Computed values

wurtzite-derived Mg2SbN3 by r2SCAN meta-GGA → lattice thermal conductivity along the a axis at 300 K from the Boltzmann transport equation with r2SCAN 38.24 W m-1 K-1, b-axis lattice thermal conductivity at 300 K from the Boltzmann transport equation with r2SCAN 39.00 W m-1 K-1, c-axis lattice thermal conductivity at 300 K from the Boltzmann transport equation with r2SCAN 47.84 W m-1 K-1, Λ at κ_cum/κ_L = 0.5 (r2SCAN phonon BTE, 300 K) 276.7 nm, isotopically pure average lattice thermal conductivity at 300 K (r2SCAN, BTE) 43.21 W m-1 K-1, four-phonon scattering rate of heat-carrying phonons normalized to their total rate at 300 K (Boltzmann equation, r2SCAN functional) 2.3 %
SrCaP2 (space group P-62m) by r2SCAN meta-GGA → lattice thermal conductivity along the a axis at 300 K from the Boltzmann transport equation with r2SCAN 5.10 W m-1 K-1, b-axis lattice thermal conductivity at 300 K from the Boltzmann transport equation with r2SCAN 5.10 W m-1 K-1, c-axis lattice thermal conductivity at 300 K from the Boltzmann transport equation with r2SCAN 5.53 W m-1 K-1, Λ at κ_cum/κ_L = 0.5 (r2SCAN phonon BTE, 300 K) 34.4 nm, isotopically pure average lattice thermal conductivity at 300 K (r2SCAN, BTE) 5.29 W m-1 K-1, four-phonon scattering rate of heat-carrying phonons normalized to their total rate at 300 K (Boltzmann equation, r2SCAN functional) 5.0 %
GaMg2PN4 (space group Pmn21) by r2SCAN meta-GGA → lattice thermal conductivity along the a axis at 300 K from the Boltzmann transport equation with r2SCAN 46.81 W m-1 K-1, b-axis lattice thermal conductivity at 300 K from the Boltzmann transport equation with r2SCAN 33.05 W m-1 K-1, c-axis lattice thermal conductivity at 300 K from the Boltzmann transport equation with r2SCAN 50.52 W m-1 K-1, Λ at κ_cum/κ_L = 0.5 (r2SCAN phonon BTE, 300 K) 218.8 nm, isotopically pure average lattice thermal conductivity at 300 K (r2SCAN, BTE) 44.88 W m-1 K-1, four-phonon scattering rate of heat-carrying phonons normalized to their total rate at 300 K (Boltzmann equation, r2SCAN functional) 1.9 %
HgBeSe2 (space group I-42d) by r2SCAN meta-GGA → lattice thermal conductivity along the a axis at 300 K from the Boltzmann transport equation with r2SCAN 1.52 W m-1 K-1, b-axis lattice thermal conductivity at 300 K from the Boltzmann transport equation with r2SCAN 1.52 W m-1 K-1, c-axis lattice thermal conductivity at 300 K from the Boltzmann transport equation with r2SCAN 1.39 W m-1 K-1, Λ at κ_cum/κ_L = 0.5 (r2SCAN phonon BTE, 300 K) 57.9 nm, isotopically pure average lattice thermal conductivity at 300 K (r2SCAN, BTE) 1.48 W m-1 K-1, four-phonon scattering rate of heat-carrying phonons normalized to their total rate at 300 K (Boltzmann equation, r2SCAN functional) 25.9 %